{"formula": "stannite Cu2HgSiTe4", "sg": "I-42m", "case": "S substituting for Te, 1 in 16", "xc": "PBEsol0", "theoretical largest Eg near the Fermi energy [eV]": 1.469, "theoretical energy of the lowest unoccupied state relative to the highest occupied state [eV]": 1.469}
{"formula": "(110)-oriented MgScNiCu surface", "sg": "F-43m", "case": "t_film = 4.4 Å", "xc": "TASK", "workfunction [eV]": 2.89}
{"formula": "SrMg4AgZn2", "sg": "R-3m", "case": "Cd_Ag center, site fraction 1/4", "xc": "r2SCAN meta-GGA", "energy of substitution [eV]": 0.22}
{"formula": "Mg2Ir3Zn6", "sg": "C2/m", "xc": "MS1", "remark": "doubtful: it includes the strain energy of another functional's geometry", "formation energy from the elements [eV/atom]": -0.21}
{"formula": "PdPt3Te7Se", "sg": "P1", "xc": "DFT (PBEsol)", "formation energy from the elements [eV/atom]": -0.30}
{"formula": "AgSn5", "sg": "Fmmm", "case": "neutral Sn_Ag center, 24-atom cell, Sn-rich growth conditions", "xc": "rev-vdW-DF2", "remark": "doubtful: it includes the strain energy of another functional's geometry", "energy of formation [eV]": 1.40}
{"formula": "C-type Y2O3", "xc": "SevenNet-0+D3(BJ) (machine-learned potential)", "formation energy from the elements [eV/atom]": -3.67, "lab value": "formation enthalpy -3.9561 eV/atom"}
{"formula": "TiGeN2O", "sg": "Cc", "case": "Al_Ge center, site fraction 1/6", "xc": "r2SCAN meta-GGA", "total magnetization of the cell [Bohr magnetons]": 1, "largest atomic spin magnetic moment [Bohr magnetons]": 0.203}
{"formula": "(100)-oriented LaYBi surface", "sg": "I4/mmm", "case": "t_film = 8.9 Å", "xc": "DFT (PBEsol)", "workfunction [eV]": 3.14}
{"formula": "ScZrN2", "sg": "P4/mmm", "case": "Sb substituting for Sc, 1 in 8", "xc": "rev-vdW-DF2", "density of states within about 0.4 eV of the Fermi energy [states/eV per atom]": 0.226}
{"formula": "V2AlN", "sg": "R-3m", "case": "(11-20) surface, 4.3 Å film", "xc": "r2SCAN meta-GGA", "mean NN distance [Å]": 2.094, "height difference between the highest and lowest nuclei in the film [Å]": 2.934, "shortest interatomic distance d_min [Å]": 1.869}
{"formula": "SrAl", "case": "(11-20) film, about 9 Å thick", "xc": "DFT-LDA", "density of states within about 0.2 eV of the Fermi energy [states/eV per atom]": 1.094}